First-principles data

Formula & Case & Method & Remark & Result \\
\hline
Pb on Sn's site in free-standing monolayer 1T-SnSe2 & - & HSE06 & such values missed their lab check & E(0/−) - E$_{VBM}$ 1.31 eV; E$_{CBM}$ - E(0/−) 0.22 eV; absolute (0/-1) transition level (vacuum level = 0) -5.27 eV; E(−/2−) - E$_{VBM}$ 1.82 eV; E$_{CBM}$ - E(−/2−) -0.30 eV; absolute (-1/-2) transition level (vacuum level = 0) -4.76 eV \\
clean (111)A surface of InP with 2×2 reconstruction & reaction H2S(g) → SH* + H* (dissociative adsorption; SH goes to the In atom and H to the P atom) at two bonded surface atoms (bare In and bare P), slab model with a 1.80 nm² lateral cell & r²SCAN+rVV10 & this method missed its lab check on barriers & activation barrier from the adsorbed state 0.44 eV; ΔE$_{TS}$ with reactants at infinite separation as reference -0.01 eV; reverse barrier height E$_{b}$,rev 1.01 eV \\